RhSbTe (Pmn2_1) was studied in r2SCAN, where its mass per unit volume equals 8.42 g cm⁻³, its decomposition energy ΔE_d (compound minus competing phases) equals -60 meV atom⁻¹, its cohesive energy of the solid equals 3.97 eV atom⁻¹ and its DOS at the Fermi level equals 0.12 per eV per atom. As measured, RhSbTe (pyrite type) has a density of 8.96 g/cm³ (298 K, X-ray density).

Within r2SCAN, ScMoB2 (Pnma) is found to have a mass per unit volume of 5.64 g cm⁻³, a decomposition energy ΔE_d (compound minus competing phases) of 100 meV atom⁻¹, a cohesive energy of the solid of 6.09 eV atom⁻¹ and a DOS at the Fermi level of 0.45 per eV per atom.

Within r2SCAN, Ga2RhTc (Fm-3m) is found to have a mass per unit volume of 10.27 g cm⁻³, a decomposition energy ΔE_d (compound minus competing phases) of 144 meV atom⁻¹, a cohesive energy of the solid of 4.70 eV atom⁻¹ and a DOS at the Fermi level of 0.90 per eV per atom.

Within PBEsol, Sn2NaKO3 (P1) is found to have a mass per unit volume of 4.14 g cm⁻³.

Within r2SCAN+rVV10, MgNaF3 (Pm-3m) is found to have a mass per unit volume of 2.98 g cm⁻³, a decomposition energy ΔE_d (compound minus competing phases) of 55 meV atom⁻¹ and a cohesive energy of the solid of 4.62 eV atom⁻¹. When MgNaF3 (neighborite, Pnma) is measured, the density is 3.03 g/cm³ (measured specific gravity).

SrLi2O2 (P-3m1) was studied in r2SCAN+rVV10, where its mass per unit volume equals 3.74 g cm⁻³, its decomposition energy ΔE_d (compound minus competing phases) equals 72 meV atom⁻¹ and its cohesive energy of the solid equals 4.52 eV atom⁻¹.

AlICl4 (C2/c) was studied in rev-vdW-DF2, where its mass per unit volume equals 2.98 g cm⁻³.

Within r2SCAN, ReBiCs2O6 (R3m) is found to have a mass per unit volume of 7.28 g cm⁻³, a decomposition energy ΔE_d (compound minus competing phases) of 115 meV atom⁻¹ and a cohesive energy of the solid of 4.54 eV atom⁻¹.

ScYB4C2 (Immm) was studied in r2SCAN, where its mass per unit volume equals 3.87 g cm⁻³, its cohesive energy of the solid equals 6.51 eV atom⁻¹ and its DOS at the Fermi level equals 0.292 per eV per atom.

Within r2SCAN, CsLuCdSe3 (Cmcm) is found to have a mass per unit volume of 5.82 g cm⁻³, a decomposition energy ΔE_d (compound minus competing phases) of 8 meV atom⁻¹ and a cohesive energy of the solid of 3.83 eV atom⁻¹.

Al4Ga (R-3m) was studied in r2SCAN, where its mass per unit volume equals 3.64 g cm⁻³, its cohesive energy of the solid equals 3.41 eV atom⁻¹ and its DOS at the Fermi level equals 0.386 per eV per atom.

Within r2SCAN+rVV10, CrSe (P4/nmm) is found to have a mass per unit volume of 5.07 g cm⁻³, a decomposition energy ΔE_d (compound minus competing phases) of 196 meV atom⁻¹ and a cohesive energy of the solid of 3.75 eV atom⁻¹. In experiments on CrSe (P63/mmc), the density is 6.1 g/cm³.

Within r2SCAN, BiDy3Ge3S12 (P1) is found to have a mass per unit volume of 5.16 g cm⁻³ and a decomposition energy ΔE_d (compound minus competing phases) of 22 meV atom⁻¹.

ZrCu2Cl6 (C2/m) was studied in r2SCAN+rVV10, where its mass per unit volume equals 3.42 g cm⁻³, its decomposition energy ΔE_d (compound minus competing phases) equals 5 meV atom⁻¹ and its cohesive energy of the solid equals 3.94 eV atom⁻¹.

LuOAt (C2/m) was studied in r2SCAN+D4, where its mass per unit volume equals 8.56 g cm⁻³.

rutile SnO2 was studied in r2SCAN, where its mass per unit volume equals 6.90 g cm⁻³, its decomposition energy ΔE_d (compound minus competing phases) equals -471 meV atom⁻¹ and its cohesive energy of the solid equals 4.85 eV atom⁻¹. Experiment gives it a density of 6.95 g/cm³ (298 K) and a cohesive energy of 4.76 eV per atom (heats of formation).

Within r2SCAN+rVV10, MoTeSe2 (P-6m2) is found to have a mass per unit volume of 6.58 g cm⁻³, a decomposition energy ΔE_d (compound minus competing phases) of 142 meV atom⁻¹, a cohesive energy of the solid of 3.90 eV atom⁻¹ and a DOS at the Fermi level of 0.48 per eV per atom.

IrY (P2_13) (no spin) was studied in r2SCAN, where its mass per unit volume equals 11.21 g cm⁻³ and its cohesive energy of the solid equals 6.20 eV atom⁻¹.

Within r2SCAN+rVV10, La2KGeCl2 (P-3m1) is found to have a mass per unit volume of 4.36 g cm⁻³, a decomposition energy ΔE_d (compound minus competing phases) of 25 meV atom⁻¹, a cohesive energy of the solid of 4.49 eV atom⁻¹ and a DOS at the Fermi level of 0.28 per eV per atom.

TiC (P63/mmc) was studied in r2SCAN, where its mass per unit volume equals 4.81 g cm⁻³, its cohesive energy of the solid equals 6.98 eV atom⁻¹ and its DOS at the Fermi level equals 0.21 per eV per atom. In the lab, TiC (fcc, Fm-3m) shows a density of 4.93 g/cm³. In the lab, TiC (rock salt, Fm-3m) shows a cohesive energy of 7.3 eV per atom.

SiAsCl2 (C2/m) was studied in r2SCAN+D4, where its mass per unit volume equals 2.74 g cm⁻³ and its decomposition energy ΔE_d (compound minus competing phases) equals 51 meV atom⁻¹.

Within r2SCAN, chalcopyrite ZnSiAs2 is found to have a mass per unit volume of 4.71 g cm⁻³. Experiment gives it a density of 4.7 g/cm³ (chalcopyrite).

CoP2 (Pa-3) was studied in r2SCAN, where its mass per unit volume equals 5.06 g cm⁻³, its decomposition energy ΔE_d (compound minus competing phases) equals 253 meV atom⁻¹, its cohesive energy of the solid equals 4.10 eV atom⁻¹ and its DOS at the Fermi level equals 0.96 per eV per atom. Measurements on CoP2 (monoclinic, P21/c) find a density of 5.08 g/cm³ (300 K).

IrCaAs (P2_13) was studied in r2SCAN+rVV10, where its mass per unit volume equals 7.95 g cm⁻³, its cohesive energy of the solid equals 5.11 eV atom⁻¹ and its DOS at the Fermi level equals 0.199 per eV per atom.